Crystal	Space group	System	Theory	Remark	Result
initially bare α-Al2O3(1-102), after replacing 1.6 O per nm² by 2 Cl each	-	1.22 nm² cell	r2SCAN+rVV10	a rebuilt layer, which a real surface needn't reach	vacuum-level shift ΔE_vac from the unmodified surface, with the slab-interior potential as reference 0.98 eV
monoclinic hafnium dioxide	No. 14	Nb replacing Hf neighboring N replacing O, charge +1, spin 1/2, on the O site with 3 Hf at a mean 2.08 Å, about C1 symmetry, nucleus: O with 3 Hf at 2.04 to 2.13 Å, 2.79 Å from the atom with the most spin	r2SCAN on HSE06 geometries	this charge is never the stable one; in a test radical the isotropic part was over 25% off the all-electron value	isotropic hyperfine parameter a for ¹⁷O -7.87 MHz; axial component of the ¹⁷O hyperfine tensor, (A∥ − A_iso)/2 -4.86 MHz
unmodified RuAl (110) surface	-	ordered monolayer of the amine C18H39N (R-NH2 → RNH2*, R = octadecyl)	BEEF-vdW on rev-vdW-DF2 geometries	this kind of calculation missed its lab check; r2SCAN+rVV10's magnetism here may be an artefact	molecular areal density of lowest energy per molecule (candidates 3.19, 3.99 and 5.32) 3.19 molecules/nm²
unpassivated clean InP(110) surface	-	reaction H2Se(g) → SeH* + H* (dissociative adsorption; SeH goes to the In atom and H to the P atom) at two bonded surface atoms (bare In and bare P), slab model with a 1.47 nm² lateral cell	RPBE//r2SCAN+rVV10	r2SCAN+rVV10 missed its lab check on barriers	E_a (relative to the adsorbed state) 0.58 eV; transition-state energy relative to the separated reactants 0.24 eV; reverse activation barrier E_a(rev) 1.05 eV
Si(100)-2×1 fully covered by Cl-Si-Si-Cl dimers	-	one impact of a neutral 25 eV He atom, θ = 0°, impact point 0.1 Å from the uppermost Si atom, impact parameter 0.75 Å to an Cl at +1.9 Å and 0.10 Å to an Si at 0 Å relative to the top, T_s = 0 K, depth positive below the highest host atom, negative above	r2SCAN molecular dynamics	one trajectory, not a mean	rise in potential energy 0.4 fs into the simulation 0.02 eV; rise in potential energy 2.2 fs into the simulation 0.27 eV; rise in potential energy 4.2 fs into the simulation 2.33 eV; rise in potential energy 6.3 fs into the simulation 10.63 eV; rise in potential energy 9 fs into the simulation 9.07 eV; rise in potential energy 11.2 fs into the simulation 2.38 eV
amorphous In-Ga-Zn-O (In:Ga:Zn = 2:1:2)	-	O atom (bonded to 1 In and 3 Zn; 2.68 Å from the defect) at an O vacancy holding one H (charge +1; as H on metal; the missing O was bonded to 1 In and 3 Zn; nearest metals Zn at 1.9 Å, Zn at 2.3 Å, Zn at 2.5 Å, In at 2.8 Å and Zn at 3.8 Å)	HSE06 on r2SCAN geometries	such values missed their lab check; a learned potential made the glass	C_Q(¹⁷O) 3.03 MHz
Ga2O3 in the amorphous state	-	O atom (bonded to 3 Ga; 2.36 Å from the defect) at an O vacancy (charge +2; the missing O was bonded to 3 Ga; nearest metals Ga at 1.9 Å, Ga at 2.1 Å, Ga at 2.4 Å, Ga at 3.5 Å and Ga at 3.5 Å)	r2SCAN meta-GGA	not checked against measurements; a learned potential made the glass; without the cell's charged background, about 0.2 eV higher per unit of positive charge; with the core hole its sign may differ	initial-state O 1s core-level binding energy shift relative to the O average in the defect-free film 0.22 eV; initial-state O 1s core-level binding energy shift relative to the same atom in the defect-free structure 0.45 eV
surface reaction SiHCl3* → SiHCl2* + Cl* on silicon-terminated tetragonal WSi2(112) precovered with 9.6 CO/nm²	-	slab area 1.24 × 10⁻¹⁴ cm² per cell	harmonic transition-state theory on r2SCAN+rVV10//rev-vdW-DF2	the same calculation in rev-vdW-DF2 missed its lab check on clean surfaces' barriers; the surface itself rearranges; the layer rearranges into a lower form than its reference; the layer has a lower arrangement that the search missed; counts from the reactant's rearranged layer; the top may be too high, as its layer is in a higher form than the reactant's; the search may have missed a lower arrangement of the layer; may include a further rebuilding of the surface; the layer is metastable	decadic logarithm of the forward rate coefficient in s⁻¹ at 200 °C -1.5; decadic logarithm of the forward rate coefficient in s⁻¹ at 300 °C 0.9; decadic logarithm of the forward rate coefficient in s⁻¹ at 400 °C 2.5
Zn(C2H5)2F_ads + WOF3_ads → WO(C2H5)F3_ads + Zn(C2H5)F_ads over W(110)	-	-	optB88-vdW//rev-vdW-DF2	this method puts whole depositions too far uphill; an adsorbate has partly split	Δ_rE for separately adsorbed species 0.15 eV
reaction Cu(P(CH3)3)(acac)* → Cu(P(CH3)3)* + acac* on Al-terminated θ-CuAl2(001) precovered with 10.9 Al per nm²	-	1.83 nm² cell, acac: acetylacetonate	harmonic transition-state theory on RPBE//rev-vdW-DF2	the saddle has no imaginary mode on a rigid slab; an earlier saddle may be higher	log10 of the reactive sticking probability at 300 °C -0.1
MgZnO2	No. 26	Na replacing Mg, chemically ordered alloy	DD-RSH-CAM	a further charge may be stable; this method missed its lab check	most positive stable charge state 1 e; minimum stable charge state -1 e
rutile titania	No. 136	Cu replacing Ti, M_tot = 4 μ_B at q = +1, M_tot = 3 μ_B at q = 0	DD-r2SCAN	the same atoms are lower as another defect; depends on the cell's size; from an extrapolated curve; such barriers missed their lab check, and real ones can be far lower	classical barrier to electron trapping by the defect in charge state +1, from configuration-coordinate curves 0.98 eV; Marcus barrier for electron capture in charge state +1 0.74 eV
thermal ALD of TiSi2 on Si-terminated C49-TiSi2(021) (axes a < c < b) from Ti(CH3)2Cp2, then SiHCl3, then H2	-	doses: 10 Pa for 2 s then 100 Pa for 10 s then 100 Pa for 10 s, with 5 s purges	a mean-field microkinetic model on r2SCAN+rVV10//rev-vdW-DF2 (worse than guessing on published processes)	this model missed its lab check; the model has no sink for the precursor's carbon, so any that stays limits growth; some by-products' volatility is assumed; no growth of TiSi2, with solid SiC favoured; that may be false, as this functional puts deposition too far uphill	net Si gain per ALD cycle at a substrate temperature of 100 °C 0.00 atoms/nm²; net Ti gain per ALD cycle at a substrate temperature of 100 °C 0.00 atoms/nm²; net Si gain per ALD cycle at a substrate temperature of 200 °C 0.00 atoms/nm²; net Ti gain per ALD cycle at a substrate temperature of 200 °C 0.00 atoms/nm²; net Si gain per ALD cycle at a substrate temperature of 300 °C -0.028 atoms/nm²; net Ti gain per ALD cycle at a substrate temperature of 300 °C -0.014 atoms/nm²
2H-tungsten diselenide	-	Ta replacing W neighboring Cl replacing Se, 2H polytype, at the measured lattice, charge 0, atom: Cl with 2 W at 2.47 Å and 1 Ta at 2.50 Å, part of the defect	PBEsol ΔSCF on r2SCAN geometries	such values missed their lab check, which had only other elements	Cl 2p binding energy minus that of chlorine substituting for selenium in charge state +1 -0.50 eV
a Si vacancy near the interface of Si2N2O on Si(001)	-	5.0 Å into the Si from interface 2, at a site bonded to 4 Si	HSE06 hybrid DFT	one site in one model; shallow levels aren't counted; a nearby site is lower; a lower state of another sort isn't counted	equilibrium trap charge state with E_F at E_v of Si 0.00 e; thermodynamically stable charge state for E_F at the Si CBM -1 e
the reaction SiH2F2* → SiHF2* + H* on Si-terminated ZrSi2(021) (axes c < a < b)	-	-	harmonic transition-state theory on r2SCAN+rVV10//rev-vdW-DF2	the same calculation in rev-vdW-DF2 missed its lab check on barriers; DFT didn't follow the whole path	decadic logarithm of the forward rate coefficient in s⁻¹ at 200 °C 9.9; decadic logarithm of the forward rate coefficient in s⁻¹ at 300 °C 10.3; decadic logarithm of the forward rate coefficient in s⁻¹ at 400 °C 10.5; log10 k_b (s⁻¹ per site, unit coverages) at 300 °C -0.6; log10 of the reactive sticking probability at 300 °C -2.7
amorphous Ga-Zn-O with Ga:Zn = 1:1	-	O atom (bonded to 1 Ga and 3 Zn; 2.69 Å from the defect) at interstitial H (charge -1; as H on metal; nearest metals Zn at 1.7 Å, Zn at 1.7 Å, Ga at 3.1 Å, Ga at 3.2 Å and Ga at 3.4 Å)	LAK on r2SCAN geometries	such values missed their lab check; a learned potential made the glass; usually not the lowest form at this charge	C_Q(¹⁷O) 3.07 MHz
reaction Hf(NH2)(Cp)* + H* → Hf(NH2)* + CpH* on Hf/N-terminated HfN(100)	-	-	rev-vdW-DF2	this method puts whole depositions too far uphill	Δ_rE for separately adsorbed species 1.92 eV
amorphous In-Ga-O with In:Ga = 2:1	-	O atom (neighbours Ga at 1.80 Å (which has 4 O), Ga at 1.82 Å (4 O), In at 2.20 Å (6 O); 2.54 Å from the defect) at an O vacancy (charge +2; the missing O was bonded to 1 In and 2 Ga; nearest metals Ga at 2.6 Å, In at 2.7 Å, In at 2.9 Å, Ga at 2.9 Å and Ga at 3.5 Å), broadening = 1 eV, energy calibrated to expt. ZnO peak	r2SCAN with a full core hole	such values missed their lab check; a learned potential made the glass; includes a lasting rearrangement of the glass	O K-edge absorption onset at a cross section of 0.25 Mb 532.36 eV; O K-edge XAS centroid (528–548 eV) 538.79 eV; 1st peak energy in O K-XANES (of 3 peaks) 535.1 eV; O K-edge absorption peak energy (2nd of 3 peaks) 537.4 eV; O K-edge XANES peak position (peak 3 of 3) 539.1 eV
gaseous Hf(NiPr2)(OMe)3	-	name: (diisopropylamido)trimethoxohafnium	binary-encounter-Bethe (BEB) theory on G0W0 levels//ωB97X-D3(BJ)	not checked against measurements	8 eV total electron ionisation (EI) cross-section 0.0526 Å²; 10 eV total electron ionisation (EI) cross-section 0.454 Å²; 12 eV total electron ionisation (EI) cross-section 1.86 Å²; 15 eV total electron ionisation (EI) cross-section 5.64 Å²; 20 eV total electron ionisation (EI) cross-section 14.5 Å²; 30 eV total electron ionisation (EI) cross-section 27.1 Å²
the aqueous cleavage of the Si-O bond of Si(OH)2F-OSi(OH)3 (a cluster model of SiO2) by acid hydrolysis with H3O⁺	-	6 further explicit waters, etchant at 1 mol/L, associative path	LC-ωPBE-D3(BJ)/SMD//B3LYP-D4	this method missed its lab check; the change with temperature is unreliable; probably too high, as the hydronium must stay beside the bond	log10 of the reaction rate per bond in 1/s from the Eyring equation at 80 °C with 1 M etchant 1.6; log10 of the reaction rate per bond in 1/s from the Eyring equation at 160 °C with 1 M etchant 1.5
adsorbate-free Ge(100) with buckled Ge-Ge dimers in a p(2×2) arrangement	-	C atom (in C2H6N; bonded to 3 H and N; one of 2 alike) of the adsorbed product of the step SiH(NMe2)3 → SiH(NMe2)2* + NMe2*, 0.78 nm⁻² coverage	r2SCAN+rVV10	the product may have lower forms	shortest C–H bond length 1.09 Å; length of the longest carbon–hydrogen bond 1.10 Å; bonded C–N distance 1.45 Å; height above the topmost non-hydrogen atom of the adsorbate-free surface 2.4 Å
Si on C's site near the interface of SiO2 on the polar faces of 4H-SiC (model 3)	-	5.8 Å into the 4H-SiC from interface 2, the C face, (000-1), of 4H-SiC against SiO2, at a site bonded to 4 Si, Fermi level at the VBM of 4H-SiC, against Si and graphite	r2SCAN meta-GGA	one site in one model; not checked against measurements	defect formation energy in charge state +2 4.75 eV; defect formation energy in charge state +1 4.45 eV; defect formation energy in charge state 0 4.55 eV
cadmium–nitrogen-vacancy complex, with cadmium on the boron sublattice, in a free-standing hexagonal BN monolayer	-	-	r2SCAN+rVV10	such values missed their lab check	transition level ε(0/+1) measured from the VBM -0.51 eV; Fermi-level position of the +1/0 charge-state transition, with the vacuum level as zero -6.55 eV; transition level ε(-1/0) measured from the VBM 4.26 eV; Fermi-level position of the 0/-1 charge-state transition, with the vacuum level as zero -1.78 eV
wurtzite aluminum nitride	-	Mg replacing Al neighboring Hf replacing Al, charge -1, spin 1/2, about Cs symmetry, nucleus: Hf with 5 N at 2.04 to 2.92 Å, part of the defect and with the most spin	DD-PBE0 on HSE06 geometries	-	spin-up minus spin-down electron count in the atom's Voronoi cell 0.312 electrons
amorphous In-Ga-Zn oxide (In:Ga:Zn = 3:1:1)	-	O atom (bonded to 3 In and 1 Zn at 2.07 to 2.21 Å), defect-free, quenched sample 7	LAK on r2SCAN geometries	such values missed their lab check; a learned potential made the glass	C_Q(¹⁷O) -3.10 MHz
bilayer of GaSe-type GaInSe2 (Se-In-Ga-Se from the bottom) on SnSe2 in AbC BaaB stacking	-	stacking order: bottom → top, anions: uppercase, in-plane lattices: strained to match	optB86b-vdW	not checked against measurements; sensitive to the choice of valence shells	energy relative to AbC AccA stacking 10.85 meV per unit cell; interlayer separation measured between the facing planes of atoms 3.072 Å
an adlayer of hfac on Al/Cu-terminated η2-CuAl(001) (axes b < c < a)	-	1.48 nm² cell, hfac: hexafluoroacetylacetonate	r2SCAN+rVV10//rev-vdW-DF2	not checked against measurements	ΔE_f per adsorbate at θ = 2.7 nm⁻² (ref. H2O(g), CH4(g), HF(g), H2(g)) 7.86 eV
gaseous SiEt(NMe2)2	-	name: bis(dimethylamido)(ethyl)silicon	G0W0@ωB97X-D3(BJ)//ωB97X-D3(BJ)	not checked against measurements	BE of occupied level 25 (levels counted from the highest, degeneracies grouped) 27.8 eV
Ru(acac)2(CO)2* → Ru(acac)(CO)2* + acac* (acac = acetylacetonate) on Ru(10-15) with a preadsorbed CH3 layer of 4.1 per nm²	-	1.69 nm² cell, acac: acetylacetonate	optB88-vdW//rev-vdW-DF2	the same calculation in rev-vdW-DF2 missed its lab check on clean surfaces' barriers; the clean surface was searched harder than the layer; DFT didn't follow the whole path; the clean surface's value is doubtful	ΔE_TS relative to the clean surface (gas-phase reference for both) 1.36 eV
initial complex of RhH2Cl with AlH3 on the gas-phase ligand-exchange pathway to RhH3 + AlH2Cl	-	singlet spin state	PBE0-D3(BJ)//ωB97X-D3(BJ)	not checked against measurements	relative enthalpy ΔH at 298 K (isolated reactants taken as zero) -221.4 kJ mol⁻¹
HfZrO4 (HZO)	No. 7	H interstitial neighboring Y replacing Zr, polar orthorhombic phase, Hf and Zr in alternate (001) planes, charge -1, spin 1/2, about C1 symmetry, nucleus: Y with 7 O at 2.15 to 2.36 Å and 1 H at 2.69 Å, part of the defect, 5.09 Å from the atom with the most spin	HSE06 hybrid DFT	hardly checked against measurements for such a metal; this charge is never the stable one; the isotropic part lacks core polarization	⁸⁹Y Fermi contact coupling a_iso 0.80 MHz; anisotropic ⁸⁹Y hyperfine parameter b (A∥ = a + 2b) -0.10 MHz